Relaxed structures from a DFT study of MoO2Cl2 adsorbed on graphite(0001)

They can include metastable forms and reference structures, such as a clean host or a free molecule. Learned potentials proposed many of the starting structures, and made any amorphous part.

A slab (C150Cl2MoO2), relaxed in r2SCAN+rVV10 with the first 100 atoms held:
155
Lattice="12.2736 0 0 -6.1368 10.6293 0 0 0 28" pbc="T T F"
C 0 0 5
C 2.455 0 5
C 4.909 0 5
C 7.364 0 5
C 9.819 0 5
C 0 1.417 5
C 2.455 1.417 5
C 4.909 1.417 5
C 7.364 1.417 5
C 9.819 1.417 5
C -1.227 2.126 5
C 1.227 2.126 5
C 3.682 2.126 5
C 6.137 2.126 5
C 8.591 2.126 5
C -1.227 3.543 5
C 1.227 3.543 5
C 3.682 3.543 5
C 6.137 3.543 5
C 8.591 3.543 5
C -2.455 4.252 5
C 0 4.252 5
C 2.455 4.252 5
C 4.909 4.252 5
C 7.364 4.252 5
C -2.455 5.669 5
C 0 5.669 5
C 2.455 5.669 5
C 4.909 5.669 5
C 7.364 5.669 5
C -3.682 6.378 5
C -1.227 6.378 5
C 1.227 6.378 5
C 3.682 6.378 5
C 6.137 6.378 5
C -3.682 7.795 5
C -1.227 7.795 5
C 1.227 7.795 5
C 3.682 7.795 5
C 6.137 7.795 5
C -4.909 8.503 5
C -2.455 8.503 5
C 0 8.503 5
C 2.455 8.503 5
C 4.909 8.503 5
C -4.909 9.921 5
C -2.455 9.921 5
C 0 9.921 5
C 2.455 9.921 5
C 4.909 9.921 5
C 0 0 8.342
C 2.455 0 8.342
C 4.909 0 8.342
C 7.364 0 8.342
C 9.819 0 8.342
C 1.227 0.709 8.342
C 3.682 0.709 8.342
C 6.137 0.709 8.342
C 8.591 0.709 8.342
C 11.046 0.709 8.342
C -1.227 2.126 8.342
C 1.227 2.126 8.342
C 3.682 2.126 8.342
C 6.137 2.126 8.342
C 8.591 2.126 8.342
C 0 2.834 8.342
C 2.455 2.834 8.342
C 4.909 2.834 8.342
C 7.364 2.834 8.342
C 9.819 2.834 8.342
C -2.455 4.252 8.342
C 0 4.252 8.342
C 2.455 4.252 8.342
C 4.909 4.252 8.342
C 7.364 4.252 8.342
C -1.227 4.96 8.342
C 1.227 4.96 8.342
C 3.682 4.96 8.342
C 6.137 4.96 8.342
C 8.591 4.96 8.342
C -3.682 6.378 8.342
C -1.227 6.378 8.342
C 1.227 6.378 8.342
C 3.682 6.378 8.342
C 6.137 6.378 8.342
C -2.455 7.086 8.342
C 0 7.086 8.342
C 2.455 7.086 8.342
C 4.909 7.086 8.342
C 7.364 7.086 8.342
C -4.909 8.503 8.342
C -2.455 8.503 8.342
C 0 8.503 8.342
C 2.455 8.503 8.342
C 4.909 8.503 8.342
C -3.682 9.212 8.342
C -1.227 9.212 8.342
C 1.227 9.212 8.342
C 3.682 9.212 8.342
C 6.137 9.212 8.342
C 0.066 1.388 11.696
C 2.52 1.388 11.688
C 4.975 1.388 11.7
C 7.43 1.388 11.701
C 9.884 1.388 11.689
C -1.163 2.097 11.692
C 1.294 2.097 11.691
C 3.747 2.097 11.696
C 6.202 2.097 11.703
C 8.657 2.097 11.697
C -1.162 3.514 11.693
C 1.293 3.514 11.692
C 3.747 3.514 11.7
C 6.202 3.514 11.704
C 8.657 3.514 11.701
C -2.389 4.222 11.699
C 0.066 4.222 11.693
C 2.52 4.222 11.698
C 4.975 4.222 11.704
C 7.43 4.222 11.705
C -2.389 5.64 11.703
C 0.065 5.639 11.7
C 2.52 5.64 11.703
C 4.975 5.64 11.706
C 7.43 5.64 11.706
C -3.616 6.348 11.705
C -1.162 6.348 11.703
C 1.293 6.348 11.703
C 3.747 6.348 11.704
C 6.202 6.348 11.706
C -3.616 7.766 11.703
C -1.162 7.765 11.704
C 1.293 7.765 11.704
C 3.747 7.766 11.703
C 6.202 7.766 11.704
C -4.844 8.474 11.701
C -2.389 8.474 11.702
C 0.066 8.474 11.704
C 2.52 8.474 11.702
C 4.975 8.474 11.701
C -4.844 9.891 11.695
C -2.389 9.892 11.698
C 0.066 9.891 11.703
C 2.52 9.892 11.698
C 4.975 9.891 11.694
C -6.071 10.6 11.696
C -3.616 10.6 11.689
C -1.162 10.6 11.701
C 1.293 10.6 11.701
C 3.748 10.6 11.689
O 0.043 3.177 14.68
Cl 10.521 0.505 15.059
Cl 1.969 0.597 15.062
Mo 0.078 1.73 15.534
O 0.067 2.12 17.164

A slab (C150Cl2MoO2), relaxed in r2SCAN+rVV10 with the first 100 atoms held:
155
Lattice="12.2736 0 0 -6.1368 10.6293 0 0 0 28" pbc="T T F"
C 0 0 5
C 2.455 0 5
C 4.909 0 5
C 7.364 0 5
C 9.819 0 5
C 0 1.417 5
C 2.455 1.417 5
C 4.909 1.417 5
C 7.364 1.417 5
C 9.819 1.417 5
C -1.227 2.126 5
C 1.227 2.126 5
C 3.682 2.126 5
C 6.137 2.126 5
C 8.591 2.126 5
C -1.227 3.543 5
C 1.227 3.543 5
C 3.682 3.543 5
C 6.137 3.543 5
C 8.591 3.543 5
C -2.455 4.252 5
C 0 4.252 5
C 2.455 4.252 5
C 4.909 4.252 5
C 7.364 4.252 5
C -2.455 5.669 5
C 0 5.669 5
C 2.455 5.669 5
C 4.909 5.669 5
C 7.364 5.669 5
C -3.682 6.378 5
C -1.227 6.378 5
C 1.227 6.378 5
C 3.682 6.378 5
C 6.137 6.378 5
C -3.682 7.795 5
C -1.227 7.795 5
C 1.227 7.795 5
C 3.682 7.795 5
C 6.137 7.795 5
C -4.909 8.503 5
C -2.455 8.503 5
C 0 8.503 5
C 2.455 8.503 5
C 4.909 8.503 5
C -4.909 9.921 5
C -2.455 9.921 5
C 0 9.921 5
C 2.455 9.921 5
C 4.909 9.921 5
C 0 0 8.342
C 2.455 0 8.342
C 4.909 0 8.342
C 7.364 0 8.342
C 9.819 0 8.342
C 1.227 0.709 8.342
C 3.682 0.709 8.342
C 6.137 0.709 8.342
C 8.591 0.709 8.342
C 11.046 0.709 8.342
C -1.227 2.126 8.342
C 1.227 2.126 8.342
C 3.682 2.126 8.342
C 6.137 2.126 8.342
C 8.591 2.126 8.342
C 0 2.834 8.342
C 2.455 2.834 8.342
C 4.909 2.834 8.342
C 7.364 2.834 8.342
C 9.819 2.834 8.342
C -2.455 4.252 8.342
C 0 4.252 8.342
C 2.455 4.252 8.342
C 4.909 4.252 8.342
C 7.364 4.252 8.342
C -1.227 4.96 8.342
C 1.227 4.96 8.342
C 3.682 4.96 8.342
C 6.137 4.96 8.342
C 8.591 4.96 8.342
C -3.682 6.378 8.342
C -1.227 6.378 8.342
C 1.227 6.378 8.342
C 3.682 6.378 8.342
C 6.137 6.378 8.342
C -2.455 7.086 8.342
C 0 7.086 8.342
C 2.455 7.086 8.342
C 4.909 7.086 8.342
C 7.364 7.086 8.342
C -4.909 8.503 8.342
C -2.455 8.503 8.342
C 0 8.503 8.342
C 2.455 8.503 8.342
C 4.909 8.503 8.342
C -3.682 9.212 8.342
C -1.227 9.212 8.342
C 1.227 9.212 8.342
C 3.682 9.212 8.342
C 6.137 9.212 8.342
C 0.072 1.39 11.682
C 2.528 1.39 11.683
C 4.981 1.39 11.703
C 7.436 1.39 11.708
C 9.891 1.391 11.697
C -1.155 2.099 11.687
C 1.3 2.099 11.684
C 3.754 2.099 11.694
C 6.209 2.099 11.708
C 8.664 2.099 11.704
C -1.155 3.516 11.688
C 1.3 3.516 11.693
C 3.754 3.515 11.704
C 6.209 3.516 11.709
C 8.664 3.516 11.705
C -2.382 4.225 11.699
C 0.072 4.224 11.691
C 2.527 4.224 11.704
C 4.981 4.224 11.71
C 7.436 4.225 11.709
C -2.382 5.642 11.704
C 0.072 5.642 11.702
C 2.527 5.642 11.709
C 4.982 5.642 11.711
C 7.436 5.642 11.709
C -3.61 6.351 11.706
C -1.155 6.351 11.705
C 1.3 6.35 11.708
C 3.754 6.35 11.711
C 6.209 6.351 11.709
C -3.61 7.768 11.702
C -1.155 7.768 11.707
C 1.3 7.768 11.71
C 3.754 7.768 11.709
C 6.209 7.768 11.703
C -4.837 8.477 11.695
C -2.382 8.477 11.703
C 0.072 8.476 11.709
C 2.527 8.476 11.709
C 4.982 8.476 11.702
C -4.837 9.894 11.681
C -2.382 9.894 11.699
C 0.072 9.894 11.709
C 2.527 9.894 11.707
C 4.982 9.894 11.692
C -6.064 10.602 11.678
C -3.61 10.603 11.686
C -1.155 10.602 11.704
C 1.3 10.602 11.709
C 3.755 10.602 11.7
O 2.671 1.914 14.749
Cl -0.302 3.163 15.05
Cl -5.633 10.154 15.081
Mo 1.237 1.601 15.568
O 1.575 1.689 17.207

A slab (C150Cl2MoO2), relaxed in r2SCAN+rVV10 with the first 100 atoms held:
155
Lattice="12.2736 0 0 -6.1368 10.6293 0 0 0 28" pbc="T T F"
C 0 0 5
C 2.455 0 5
C 4.909 0 5
C 7.364 0 5
C 9.819 0 5
C 0 1.417 5
C 2.455 1.417 5
C 4.909 1.417 5
C 7.364 1.417 5
C 9.819 1.417 5
C -1.227 2.126 5
C 1.227 2.126 5
C 3.682 2.126 5
C 6.137 2.126 5
C 8.591 2.126 5
C -1.227 3.543 5
C 1.227 3.543 5
C 3.682 3.543 5
C 6.137 3.543 5
C 8.591 3.543 5
C -2.455 4.252 5
C 0 4.252 5
C 2.455 4.252 5
C 4.909 4.252 5
C 7.364 4.252 5
C -2.455 5.669 5
C 0 5.669 5
C 2.455 5.669 5
C 4.909 5.669 5
C 7.364 5.669 5
C -3.682 6.378 5
C -1.227 6.378 5
C 1.227 6.378 5
C 3.682 6.378 5
C 6.137 6.378 5
C -3.682 7.795 5
C -1.227 7.795 5
C 1.227 7.795 5
C 3.682 7.795 5
C 6.137 7.795 5
C -4.909 8.503 5
C -2.455 8.503 5
C 0 8.503 5
C 2.455 8.503 5
C 4.909 8.503 5
C -4.909 9.921 5
C -2.455 9.921 5
C 0 9.921 5
C 2.455 9.921 5
C 4.909 9.921 5
C 0 0 8.342
C 2.455 0 8.342
C 4.909 0 8.342
C 7.364 0 8.342
C 9.819 0 8.342
C 1.227 0.709 8.342
C 3.682 0.709 8.342
C 6.137 0.709 8.342
C 8.591 0.709 8.342
C 11.046 0.709 8.342
C -1.227 2.126 8.342
C 1.227 2.126 8.342
C 3.682 2.126 8.342
C 6.137 2.126 8.342
C 8.591 2.126 8.342
C 0 2.834 8.342
C 2.455 2.834 8.342
C 4.909 2.834 8.342
C 7.364 2.834 8.342
C 9.819 2.834 8.342
C -2.455 4.252 8.342
C 0 4.252 8.342
C 2.455 4.252 8.342
C 4.909 4.252 8.342
C 7.364 4.252 8.342
C -1.227 4.96 8.342
C 1.227 4.96 8.342
C 3.682 4.96 8.342
C 6.137 4.96 8.342
C 8.591 4.96 8.342
C -3.682 6.378 8.342
C -1.227 6.378 8.342
C 1.227 6.378 8.342
C 3.682 6.378 8.342
C 6.137 6.378 8.342
C -2.455 7.086 8.342
C 0 7.086 8.342
C 2.455 7.086 8.342
C 4.909 7.086 8.342
C 7.364 7.086 8.342
C -4.909 8.503 8.342
C -2.455 8.503 8.342
C 0 8.503 8.342
C 2.455 8.503 8.342
C 4.909 8.503 8.342
C -3.682 9.212 8.342
C -1.227 9.212 8.342
C 1.227 9.212 8.342
C 3.682 9.212 8.342
C 6.137 9.212 8.342
C 0.021 0.07 11.688
C 2.476 0.069 11.704
C 4.931 0.069 11.714
C 7.386 0.069 11.709
C 9.84 0.069 11.697
C 0.021 1.486 11.7
C 2.476 1.487 11.71
C 4.931 1.487 11.716
C 7.385 1.486 11.713
C 9.84 1.486 11.706
C -1.206 2.195 11.707
C 1.248 2.195 11.709
C 3.703 2.196 11.715
C 6.158 2.195 11.716
C 8.613 2.195 11.713
C -1.206 3.612 11.714
C 1.249 3.613 11.714
C 3.703 3.613 11.716
C 6.158 3.613 11.716
C 8.613 3.613 11.716
C -2.434 4.321 11.716
C 0.021 4.321 11.715
C 2.476 4.321 11.715
C 4.931 4.322 11.714
C 7.385 4.321 11.715
C -2.434 5.738 11.716
C 0.021 5.739 11.716
C 2.476 5.739 11.712
C 4.931 5.739 11.707
C 7.385 5.739 11.711
C -3.661 6.447 11.713
C -1.206 6.447 11.716
C 1.249 6.447 11.713
C 3.704 6.447 11.706
C 6.158 6.447 11.704
C -3.661 7.864 11.709
C -1.206 7.864 11.715
C 1.249 7.865 11.708
C 3.703 7.864 11.697
C 6.158 7.864 11.696
C -4.888 8.573 11.698
C -2.433 8.573 11.712
C 0.022 8.573 11.712
C 2.476 8.573 11.697
C 4.931 8.573 11.693
C -4.888 9.99 11.692
C -2.434 9.99 11.711
C 0.022 9.99 11.712
C 2.476 9.99 11.699
C 4.931 9.991 11.69
O 5.159 7.176 14.689
O 3.331 9.186 14.677
Cl 6.409 10.152 15.062
Mo 4.757 8.65 15.388
Cl 4.424 8.366 17.598

A slab (C150Cl2MoO2), relaxed in r2SCAN+rVV10 with the first 100 atoms held:
155
Lattice="12.2736 0 0 -6.1368 10.6293 0 0 0 28" pbc="T T F"
C 0 0 5
C 2.455 0 5
C 4.909 0 5
C 7.364 0 5
C 9.819 0 5
C 0 1.417 5
C 2.455 1.417 5
C 4.909 1.417 5
C 7.364 1.417 5
C 9.819 1.417 5
C -1.227 2.126 5
C 1.227 2.126 5
C 3.682 2.126 5
C 6.137 2.126 5
C 8.591 2.126 5
C -1.227 3.543 5
C 1.227 3.543 5
C 3.682 3.543 5
C 6.137 3.543 5
C 8.591 3.543 5
C -2.455 4.252 5
C 0 4.252 5
C 2.455 4.252 5
C 4.909 4.252 5
C 7.364 4.252 5
C -2.455 5.669 5
C 0 5.669 5
C 2.455 5.669 5
C 4.909 5.669 5
C 7.364 5.669 5
C -3.682 6.378 5
C -1.227 6.378 5
C 1.227 6.378 5
C 3.682 6.378 5
C 6.137 6.378 5
C -3.682 7.795 5
C -1.227 7.795 5
C 1.227 7.795 5
C 3.682 7.795 5
C 6.137 7.795 5
C -4.909 8.503 5
C -2.455 8.503 5
C 0 8.503 5
C 2.455 8.503 5
C 4.909 8.503 5
C -4.909 9.921 5
C -2.455 9.921 5
C 0 9.921 5
C 2.455 9.921 5
C 4.909 9.921 5
C 0 0 8.342
C 2.455 0 8.342
C 4.909 0 8.342
C 7.364 0 8.342
C 9.819 0 8.342
C 1.227 0.709 8.342
C 3.682 0.709 8.342
C 6.137 0.709 8.342
C 8.591 0.709 8.342
C 11.046 0.709 8.342
C -1.227 2.126 8.342
C 1.227 2.126 8.342
C 3.682 2.126 8.342
C 6.137 2.126 8.342
C 8.591 2.126 8.342
C 0 2.834 8.342
C 2.455 2.834 8.342
C 4.909 2.834 8.342
C 7.364 2.834 8.342
C 9.819 2.834 8.342
C -2.455 4.252 8.342
C 0 4.252 8.342
C 2.455 4.252 8.342
C 4.909 4.252 8.342
C 7.364 4.252 8.342
C -1.227 4.96 8.342
C 1.227 4.96 8.342
C 3.682 4.96 8.342
C 6.137 4.96 8.342
C 8.591 4.96 8.342
C -3.682 6.378 8.342
C -1.227 6.378 8.342
C 1.227 6.378 8.342
C 3.682 6.378 8.342
C 6.137 6.378 8.342
C -2.455 7.086 8.342
C 0 7.086 8.342
C 2.455 7.086 8.342
C 4.909 7.086 8.342
C 7.364 7.086 8.342
C -4.909 8.503 8.342
C -2.455 8.503 8.342
C 0 8.503 8.342
C 2.455 8.503 8.342
C 4.909 8.503 8.342
C -3.682 9.212 8.342
C -1.227 9.212 8.342
C 1.227 9.212 8.342
C 3.682 9.212 8.342
C 6.137 9.212 8.342
C 0.048 1.385 11.714
C 2.503 1.385 11.714
C 4.957 1.385 11.711
C 7.412 1.384 11.706
C 9.866 1.385 11.71
C -1.18 2.094 11.712
C 1.275 2.094 11.714
C 3.73 2.094 11.713
C 6.185 2.093 11.711
C 8.639 2.093 11.71
C -1.18 3.511 11.71
C 1.275 3.511 11.711
C 3.73 3.511 11.713
C 6.184 3.511 11.713
C 8.639 3.51 11.712
C -2.407 4.219 11.709
C 0.048 4.22 11.706
C 2.502 4.22 11.711
C 4.957 4.22 11.713
C 7.412 4.219 11.713
C -2.407 5.637 11.704
C 0.048 5.637 11.697
C 2.503 5.637 11.705
C 4.957 5.637 11.711
C 7.412 5.637 11.712
C -3.634 6.345 11.708
C -1.18 6.345 11.693
C 1.275 6.345 11.699
C 3.73 6.346 11.704
C 6.184 6.345 11.712
C -3.634 7.763 11.708
C -1.18 7.763 11.694
C 1.275 7.763 11.697
C 3.73 7.763 11.7
C 6.184 7.762 11.711
C -4.862 8.471 11.712
C -2.407 8.471 11.703
C 0.047 8.472 11.694
C 2.503 8.472 11.696
C 4.957 8.471 11.707
C -4.862 9.888 11.713
C -2.407 9.888 11.708
C 0.048 9.889 11.697
C 2.502 9.889 11.697
C 4.957 9.888 11.709
C -6.089 10.597 11.713
C -3.634 10.597 11.713
C -1.179 10.597 11.705
C 1.275 10.597 11.698
C 3.729 10.597 11.705
O 2.726 7.118 14.695
O 1.356 9.463 14.667
Cl -0.491 6.816 15.044
Mo 1.434 7.944 15.382
Cl 1.793 8.186 17.592
